First-principles data

trigonal MnNiPI in P3m1, trigonal | DFT (PBE) | calculated E_gap 0.00 eV